First-principles data

Calculations on a T-phase (P4mm) PbZr0.5Ti0.5O3 (001) layer between two grounded V (001) contacts (16 cation planes thick, ending in (Zr,Ti)O2 below and PbO above, ordered alloy, bcc V strained to fit the film, single domain, polarized toward the top interface) with HSE06 band edges on the r2SCAN+rVV10 line-up (remark: this method missed its lab check; the electrode is strained by up to 5.3%; a band edge is near the Fermi level in r2SCAN+rVV10, so carriers may spill into the film) yield an electron barrier (interface that the polarization points away from) of 0.44 eV, an electron barrier (interface that the polarization points toward) of 0.92 eV, a hole barrier (interface that the polarization points away from) of 3.09 eV and a hole barrier (interface that the polarization points toward) of 2.61 eV.
Calculations on a shorted FeCAP made of (001)-oriented Pca21 HfO2 and W(110) electrodes (8 cation planes thick, bcc W strained to fit the film, abrupt single-domain model, polarization counted from cubic fluorite, with 1/2 O added for each outermost cation at its top interface, polarized away from the top interface) with RPBE on r2SCAN+rVV10 geometries (remark: the same calculation in HSE06 missed its lab check) yield an electron barrier (interface that the polarization points away from) of 1.85 eV, an electron barrier (interface that the polarization points toward) of 2.17 eV, a hole barrier (interface that the polarization points away from) of 2.72 eV and a hole barrier (interface that the polarization points toward) of 2.41 eV.
Calculations on a slab of hexagonal wurtzite Al0.75Y0.25N(0001) in contact on both sides with the Zr-terminated surface of short-circuited ZrB2(0001) electrodes (8-cation-layer monodomain film, minority cations ordered in zigzag chains, sharp interfaces, AlB2-structure ZrB2 electrodes strained to the film lattice) with LDA on r2SCAN+rVV10 geometries (remark: the same calculation in HSE06 missed its lab check; the electrode is strained by up to 5.6%; carriers spilled into the film in r2SCAN+rVV10, so barriers and fields reflect a pinned band edge, not the interface) yield an electron barrier (interface that the polarization points away from) of -0.71 eV, an electron barrier (interface that the polarization points toward) of 1.24 eV, a hole barrier (interface that the polarization points away from) of 3.47 eV and a hole barrier (interface that the polarization points toward) of 1.53 eV.
Calculations on a shorted capacitor of wurtzite Al0.67Sc0.33N (0001) on Pt(111) and under Hf-ended HfN(111) (8 cation planes thick, ordered alloy with zigzag chains of the rarer cation, fcc Pt and rock-salt HfN strained to fit the film, abrupt single-domain model, polarized toward the top interface) with RPBE on r2SCAN+rVV10 geometries (remark: the same calculation in HSE06 missed its lab check; a band edge may be pinned at the Fermi level) yield an electron barrier (interface that the polarization points away from) of 1.45 eV, an electron barrier (interface that the polarization points toward) of 0.25 eV, a hole barrier (interface that the polarization points away from) of 1.18 eV and a hole barrier (interface that the polarization points toward) of 2.38 eV.
With TASK on r2SCAN+rVV10 geometries, we obtain for a shorted capacitor of wurtzite Al0.86Sc0.14N (0001) between Nb-ended NbN(111) electrodes (8 cation planes thick, ordered alloy with zigzag chains of the rarer cation, rock-salt NbN strained to fit the film, abrupt single-domain model) (remark: the same calculation in HSE06 missed its lab check) an electron barrier (interface that the polarization points away from) of 1.32 eV, an electron barrier (interface that the polarization points toward) of 2.47 eV, a hole barrier (interface that the polarization points away from) of 3.29 eV and a hole barrier (interface that the polarization points toward) of 2.14 eV.
With RPBE on r2SCAN+rVV10 geometries, we obtain for tetragonal P4mm BaTiO3 (001) grown on a SrO-terminated SrRuO3(001) bottom electrode and capped with an Au(001) top electrode, in short circuit (17-cation-plane film with TiO2 terminations, cubic-perovskite SrRuO3 and fcc Au matched to the film in-plane lattice, sharp interfaces, single domain, P pointing toward the bottom interface) (remark: the same calculation in HSE06 missed its lab check; sensitive to the k-mesh; a band edge is near the Fermi level in r2SCAN+rVV10, so carriers may spill into the film) an electron barrier (interface that the polarization points away from) of 0.11 eV, an electron barrier (interface that the polarization points toward) of 0.04 eV, a hole barrier (interface that the polarization points away from) of 1.80 eV and a hole barrier (interface that the polarization points toward) of 1.87 eV.
With spin-polarized r2SCAN+rVV10 on geometries relaxed without spin, we obtain for the Au(111)/Al0.67Sc0.33N(0001)/Pt(111) capacitor, listed top to bottom, with wurtzite Al0.67Sc0.33N, short-circuited (8 cation planes thick, ordered alloy with zigzag chains of the rarer cation, fcc Pt and fcc Au strained to fit the film, abrupt single-domain model, polarized away from the top interface) (remark: the same calculation in HSE06 missed its lab check) an electron barrier (interface that the polarization points away from) of 2.31 eV, an electron barrier (interface that the polarization points toward) of 2.11 eV, a hole barrier (interface that the polarization points away from) of 0.93 eV and a hole barrier (interface that the polarization points toward) of 1.14 eV.
Calculations on a shorted FeCAP made of (001)-oriented Pca21 HfO2 and Re(0001) electrodes (single-domain film of 8 cation planes, atomically sharp contacts to hcp rhenium strained to match it, polarization with respect to the cubic fluorite phase) with self-consistent HSE06 on r2SCAN+rVV10 geometries (remark: the same calculation in HSE06 missed its lab check; the electrode is strained by up to 5.3%; a hybrid is unreliable in the metal) yield an electron barrier (interface that the polarization points away from) of 1.82 eV, an electron barrier (interface that the polarization points toward) of 3.30 eV, a hole barrier (interface that the polarization points away from) of 4.40 eV and a hole barrier (interface that the polarization points toward) of 2.91 eV.